DFT results

- clean Ir(111) surface, C atom (bonded to H and 2 C, and to Ir of the surface; one of 3 alike) of intact adsorbed pyridine, surface coverage 0.98 nm⁻²: RPBE ΔSCF on r2SCAN+rVV10 geometries (remark: not checked against measurements) core-level C 1s binding-energy shift (relative to C bonded to H and 2 C in gaseous pyridine, a mean over 3 such atoms, after adding the adsorbate-free surface's work function) -1.10 eV
- SiO2 on pseudomorphic Si0.75Ge0.25(001) with the in-plane lattice constant of Si, Si dangling bond (backed by two Si and one Ge, a centre of the Pb family) near the interface, 0.9 Å into the Si0.75Ge0.25 from interface 1, total charge 0, reaction: Si• + H2S → Si-SH + H: LC-ωPBE (remark: one path at one site in one model; the bonds that change differ from those named; the released atom ends up bonded, not free; an end point may not be fully relaxed; not checked against measurements) forward barrier 0.72 eV, reverse barrier 1.17 eV, reaction energy (final less initial state) -0.45 eV
- corundum (Al2O3), Hf_{Al}–Hf_{Al} complex, charge -2, atom: Hf with 6 O at 2.02 to 2.27 Å, part of the defect: HSE06 ΔSCF on r2SCAN geometries (remark: such values missed their lab check, which had only other elements; the frozen core may make Hf's shifts 10 to 20% too large; less sure, as charge may have moved towards the hole) core-level Hf 4f binding-energy shift (relative to Hf on Al's site at charge +1) -4.71 eV
- In-Ga-Zn oxide (amorphous, 2:1:3 metal atomic ratio), O atom (bonded to 1 In and 2 Zn; 3.84 Å from the defect) at an O vacancy (charge +2; the missing O was bonded to 2 In and 1 Zn; nearest metals Zn at 2.1 Å, In at 2.4 Å, In at 2.8 Å, Zn at 3.1 Å and Zn at 3.1 Å): HSE06 on r2SCAN geometries (remark: such values missed their lab check; a learned potential made the glass; includes a lasting rearrangement of the glass) quadrupole coupling C_Q of ¹⁷O 4.40 MHz
- ordered Hf0.5Zr0.5O2 [Pc, #7], F_{O}–W_{Hf} complex, polar orthorhombic phase, Hf and Zr in alternate (001) planes, charge +1, spin 1, on the O site with 2 Hf and 1 Zr at a mean 2.11 Å, about C1 symmetry, nucleus: Hf with 7 O at 2.05 to 2.26 Å, 3.48 Å from the atom with the most spin: r2SCAN on HSE06 geometries (remark: hardly checked against measurements for such a metal; the isotropic part lacks core polarization) isotropic ¹⁷⁷Hf hyperfine coupling a 6.61 MHz, axial ¹⁷⁷Hf hyperfine coupling b (A∥ = a + 2b) 0.33 MHz
- OsAl [Pm-3m, #221], Sb_{Al}, rich limits from the elemental reference phases or the onset of spontaneous vacancy formation, neglecting secondary compound phases: r2SCAN (remark: not checked against measurements) solution energy (Os-rich, Sb from bulk Sb) 0.99 eV, solution energy (Al-rich, Sb from bulk Sb) 1.88 eV
- amorphous In-Zn oxide (In:Zn = 1:5), O atom (bonded to 4 Zn; 3.36 Å from the defect) at an O vacancy (charge 0; the missing O was bonded to 4 Zn; nearest metals Zn at 1.6 Å, Zn at 1.7 Å, Zn at 1.8 Å, Zn at 2.0 Å and Zn at 3.4 Å): r2SCAN (remark: not checked against measurements; a learned potential made the glass; with the core hole its sign may differ) initial-state O 1s binding-energy shift (relative to its element's mean in the defect-free film) -0.02 eV, initial-state O 1s binding-energy shift (relative to the same atom without the defect) 0.01 eV
- a-InGaZnO4 (cooling rate 3 K/ps), O atom (bonded to 2 In and 2 Zn; 3.81 Å from the defect) at interstitial H (charge +1; as a hydroxyl; nearest metals Ga at 2.3 Å, Ga at 2.6 Å, In at 2.8 Å, Zn at 2.9 Å and In at 3.0 Å): r2SCAN (remark: such values missed their lab check; a learned potential made the glass; includes a lasting rearrangement of the glass) quadrupole coupling C_Q of ¹⁷O -2.36 MHz, field-gradient asymmetry η 0.72